Simulation summary

Q: What does DFT (r2SCAN) give for Ta8Ru (I4/mmm)?
A: The DOS at EF with SOC is 0.95 per eV per atom and the cohesive energy per atom with spin-orbit coupling (SOC) is 7.51 eV atom⁻¹.

Q: What does r2SCAN+U+rVV10 give for CsPb2MnCl8 (P-1)?
A: The splitting between the top valence band and the next same-spin band is 0.09 eV.

Q: What does DFT (r2SCAN) give for Y2Zn16Si (R3m)?
A: The imaginary part of the dielectric constant due to interband transitions at 0.5 eV is 74, the imaginary part of the dielectric constant due to interband transitions at 0.75 eV is 52, the imaginary part of the dielectric constant due to interband transitions at 1 eV is 49, the imaginary part of the dielectric constant due to interband transitions at 1.25 eV is 39, the imaginary part of the dielectric constant due to interband transitions at 1.5 eV is 32 and the imaginary part of the dielectric constant due to interband transitions at 2 eV is 35.

Task: estimate the DFT (r2SCAN) result for CrFeAlB2 (Amm2).
Answer: ε′(633 nm) 7.6 and ε″(633 nm) 20

Q: What does DFT (r2SCAN) give for Rh4Zn3In (R-3m)?
A: The PDOS(EF) of rhodium 4d orbitals per eV per atom of Rh is 0.59, the PDOS(EF) of zinc 3d orbitals per eV per atom of Zn is 0.017, the PDOS(EF) of indium 5s orbitals per eV per atom of In is 0.051 and the PDOS(EF) of indium 5p orbitals per eV per atom of In is 0.18.

Q: What does DFT (r2SCAN) give for L12 Cu3Al?
A: The volume per atom is 12.1 Å3/atom.

Q: What does DFT (r2SCAN) give for Ca3Zn2Ga4 (C2/m)?
A: The ε′(633 nm) is -3.9 and the ε″(633 nm) is 19.

Task: estimate the DFT (r2SCAN) result for K2Ag2Au (Immm).
Answer: small-sphere absorption in water over the 400–700 nm range 32 μm²/μm³ and small-sphere absorption in water over the 700–1350 nm range 11 μm²/μm³

Task: estimate the r2SCAN+rVV10 result for PbMg2Cl6 (P-31m).
Answer: electric field gradient Vzz at Pb -2.44 ×10²¹ V/m², Pb-site field-gradient asymmetry parameter 0.00, electric field gradient Vzz at Mg 0.059 ×10²¹ V/m², Mg-site field-gradient asymmetry parameter 0.00, Mg quadrupolar coupling constant CQ (absolute value) 0.284 MHz and highest nuclear quadrupole resonance frequency of magnesium 0.085 MHz

Task: estimate the DFT (r2SCAN) result for Zr2Ti4Ga3C3 (C2/c).
Answer: mean Bader atomic volume of zirconium 14.5 Å^3, mean Bader atomic volume of titanium 9.5 Å^3, mean Bader atomic volume of gallium 21.8 Å^3 and mean Bader atomic volume of carbon 13.3 Å^3

Task: estimate the DFT (r2SCAN) result for Sr2ZrNbO6 (P4/mmm).
Answer: occupation n_4d per Zr atom 1.9, Zr 4d-band center vs. EF (occupied states) -6.57 eV, occupation n_4d per Nb atom 2.9, Nb 4d-band center vs. EF (occupied states) -5.66 eV, occupation n_2p per O atom 5.1 and O 2p-band center vs. EF (occupied states) -5.71 eV

Q: What does r2SCAN+rVV10 shifted to the HSE06 gap give for C10H8BrNO3 (P21)?
A: The 589 nm index of refraction with vibration direction approximately normal to (100) is 1.61, the n(589 nm) at 3° from c is 1.91 and the index of refraction along b at a wavelength of 589 nm is 2.12.

Q: What does DFT (r2SCAN) give for TaNi12Sn3 (P4/mmm)?
A: The electric field gradient Vzz at Ta is 5.30 ×10²¹ V/m², the Ta-site field-gradient asymmetry parameter is 0.00, the Ta quadrupolar coupling constant CQ (absolute value) is 406 MHz and the highest nuclear quadrupole resonance frequency of tantalum is 87.0 MHz.

Task: estimate the DFT (r2SCAN) result for Sc2ZrNiAg2Al3 (Amm2) (remark: metallic, and in good metals electrons carry most of the heat).
Answer: Pugh's ductility index (B/G) 2.21, vl 5.60 km s⁻¹, transverse acoustic velocity 2.98 km s⁻¹, Debye velocity 3.33 km s⁻¹, θD 379 K and minimum lattice contribution to the thermal conductivity 0.94 W m⁻¹ K⁻¹

Task: estimate the DFT (r2SCAN) result for Nb2BS (P63/mmc).
Answer: mean net atomic charge of Nb from Bader analysis 1.43 e, mean net atomic charge of B from Bader analysis -1.63 e and mean net atomic charge of S from Bader analysis -1.23 e

Task: estimate the DFT (r2SCAN) result for TiMnFeGa (F-43m).
Answer: imaginary part of the dielectric constant due to interband transitions at 3 eV 17 and imaginary part of the dielectric constant due to interband transitions at 5 eV 10

Task: estimate the DFT (r2SCAN) result for L10 PdPt (P4/mmm).
Answer: occupation n_4d per Pd atom 9.2, Pd 4d-band center vs. EF (occupied states) -2.81 eV, occupation n_5d per Pt atom 8.9 and Pt 5d-band center vs. EF (occupied states) -3.14 eV

Task: estimate the r2SCAN + SOC result for Sr3AsN (C2/m).
Answer: SOC-induced valence-band spin splitting 0.00 meV, valence-band spin-splitting constant 0.00 eV Å, spin splitting of the conduction band 0.00 meV and k-linear conduction-band spin-splitting coefficient 0.00 eV Å

Task: estimate the r2SCAN+rVV10 result for Ca2RhIn (Cm).
Answer: unscreened free-carrier plasma energy ħω_p 3.73 eV, lowest bare plasma energy over all polarisations 2.45 eV, position of the lowest plasmon resonance 10.55 eV, plasmonic FOM (−Re ε/Im ε) at 633 nm 0.08, solar absorptance of an opaque sample 46 % and visible transmittance T_vis at a film thickness of 10 nm 35 %

Task: estimate the r2SCAN+U+rVV10 shifted to the HSE06 gap result for C8H16CoO12 (P-1).
Answer: optical absorption edge at 1 μm⁻¹ (direct transitions only) 2.92 eV, theoretical absorption onset relative to the band gap 0.06 eV, optical absorption edge at 10 μm⁻¹ (direct transitions only) 3.28 eV, direct-transition absorption coefficient α(589 nm) 0.00 per μm and theoretical maximum power conversion efficiency of a 0.5 μm thick solar cell from direct absorption 5.1 %

Q: What does r2SCAN+rVV10 give for TeSe5 (C2)?
A: The occupation n_5s per Te atom is 1.9, the band center ε_5s − E_VBM of occupied Te states is -11.00 eV, the occupation n_5p per Te atom is 3.8, the band center ε_5p − E_VBM of occupied Te states is -2.93 eV, the occupation n_4p per Se atom is 4.1 and the band center ε_4p − E_VBM of occupied Se states is -3.31 eV.

Task: estimate the r2SCAN+rVV10 result for CoTaTe5 (Cmcm).
Answer: mean net atomic charge of Co from Bader analysis 0.10 e, mean net atomic charge of Ta from Bader analysis 1.35 e and mean net atomic charge of Te from Bader analysis -0.29 e

Task: estimate the r2SCAN+rVV10 result for C16H14O4 (P-1).
Answer: me* along a 2.8 mₑ

Q: What does DFT (r2SCAN) give for PdPt2B (Imma)?
A: The reflectivity at 450 nm is 48 %, the reflectivity at 550 nm is 56 %, the reflectivity at 633 nm is 58 % and the reflectivity at 650 nm is 58 %.